Simulation summary

| Compound | Symmetry | System | Functional | Remark | Local p-channel spin population (PAW-sphere projection) [electrons] |
|---|---|---|---|---|---|
| monoclinic hafnium dioxide | - | point defect Cu_Hf, charge 0, spin 1/2, about C1 symmetry, nucleus: O with 2 Hf at 2.06 to 2.09 Å and 1 O at 2.35 Å, with the most spin | HSE06 hybrid DFT | a lower, rearranged state exists | 0.633 |
| α-quartz silicon(IV) oxide | P3221, trigonal | H_i–F_i pair, charge +1, spin 1/2, about C1 symmetry, nucleus: O with 2 Si at 1.69 to 1.81 Å, with the most spin | HSE06 hybrid DFT | HSE06, which gave the structure, may spread the hole too far | 0.655 |